Calculated properties

Formula & Space group & Theory & E$_{f}$ [eV/atom] \\
\hline
FrRb$_{2}$TaO$_{4}$ & I$\bar{4}$2m, #121 & r2SCAN & -2.39 \\